HSE06 gives La4SnAsTe2 (#10) (remark: doubtful: it includes the strain energy of another functional's geometry) an E_form of -1.7 eV/atom.
r²SCAN+rVV10 predicts that C10H8Br2F2N2Pd (P-1) has an effective mass of electrons of 2.30 m_e.
r²SCAN+rVV10 predicts that SnZnSi2O6 (#146) (on the lattice of SnZnGe2O6) has a median photon energy of the optical transitions of 8.431 eV.
r²SCAN gives SrCaCo8Sn4 (I422) a density of states N(E) averaged over approximately EF ± 0.4 eV of 0.756 states/eV per atom, an electron spin polarization in an energy window around EF of -52.14 % and a maximum site-projected spin moment of 1.766 μ_B.
PBEsol predicts that PbS (#38) (+1% biaxial strain in the (001) plane) has a strain energy per atom of 0.491 meV per atom and an average in-plane stress (σxx + σyy)/2 (tensile > 0) of 0.316 GPa.
PBEsol gives HfTa2Se4 (C2/m) (on the lattice of TiTa2Se4) a density of states N(E) averaged over approximately EF ± 0.2 eV of 0.615 states/eV per atom.
rVV10 gives Sc2CS (#115) a density of states N(E) averaged over approximately EF ± 0.2 eV of 0.141 states/eV per atom.
rMGGAC predicts that RbBrCl2 (R-3m) (+2% biaxial strain in the (0001) plane, other dimensions held) has an effective mass of electrons of 1.44 m_e.
r²SCAN gives Ta7Cr (#139) a D_calc of 15.87 g/cc, a mean distance to the closest neighbouring atom of 2.798 Å, an a-axis length of 4.592 Å, a unit-cell edge length c of 13.09 Å and an average Ta-site bond length (first coordination sphere) of 2.954 Å.
r²SCAN predicts that RbNiF6 (R-3m) (on the lattice of RbPdF6) has a mean distance to the closest neighbouring atom of 1.918 Å and an average of the 6 shortest interatomic distances from the Ni site of 1.767 Å.
r²SCAN predicts that Ba6Ni5O15 (#155) has a maximum site-projected spin moment of 1.642 μ_B.
MEAM (force field) predicts that MnFe4 (C2/m) (+1.2% biaxial strain in the (001) plane) has a strain energy per atom of 3.429 meV per atom and an average in-plane stress (σxx + σyy)/2 (tensile > 0) of 3.792 GPa.